DFT results

hexagonal Rb2Te (P63/mmc) was studied in DFT (LDA) (remark: without LO-TO splitting), where its highest-frequency Γ mode without LO–TO splitting equals 116 cm-1.